At the r2SCAN on r2SCAN+rVV10 geometries level, a surface Ta atom (bonded to H and 10 Ta, and to C of the adsorbate; 0.1 Å above the adsorbate-free surface's top heavy atom; one of 5 alike) beside reacted AlMe3 (split into C2H5Al (on Ta), H (on Ta) and CH3 (on Ta)) on pristine Ta(110) (adsorbed at an areal density of 0.81/nm²) (remark: other products may be lower) shows a ground-state Bader charge of Ta of 0.12 e, a Bader charge on Ta in the core-hole state, including the charge of the hole of -0.58 e and a max–min spread in initial-state Ta 4f7/2 chemical shifts among like atoms of 0.33 eV. At the DFT-r2SCAN level, interstitial Ta diffusion in niobium(IV) carbide (#225) shows a Bader charge on Ta in the most stable configuration of 1.97 e, a local magnetic moment on Ta in the most stable configuration of 0 μB, a ground-state relaxation volume of 26.5 Å^3 and a shortest Ta–C interatomic distance in the most stable configuration of 2.17 Å. According to r2SCAN on r2SCAN+rVV10 geometries, a surface Ta atom (bonded to 5 N, and to C of the adsorbate; 0.5 Å below the adsorbate-free surface's top heavy atom) beside intact adsorbed acetone on adsorbate-free cubic-phase TaN(100) with structural distortion (adsorbed at an areal density of 0.65/nm²) (remark: the thin slab distorts; the surface is metastable, as it has a lower form) has a ground-state Bader charge of Ta of 1.89 e and a Bader charge on Ta in the core-hole state, including the charge of the hole of 1.37 e. At the DFT-r2SCAN level, Ta migration by the vacancy mechanism in Pd2Si (P-62m) (on Pd's site, paired with a vacancy of Pd) shows a Bader atomic charge of tantalum in the transition-state configuration of 1.27 e, a μ(Ta) at the transition state of 0 μB, a transition-state relaxation volume of 4.6 Å^3, a d_min(Ta-Si) at the TS of 2.55 Å and a d_min(Ta-Pd) at the TS of 2.68 Å. According to DFT-r2SCAN, cleavage through a sheet of Ta on Ti sites in the (100) plane of TiN (Fm-3m) (2.79 Ta per nm² or 1 per 4 primitive cells of the plane, neutral cell, cut between atomic planes 2.12 Å apart, with Ti and N outermost on both sides, with Ta on the relaxed surface after cleaving) has a net Bader charge of tantalum of 2.12 e, a shortest Ta-N interatomic distance of 1.998 Å and a z(Ta) − z(topmost host atom) of -0.22 Å.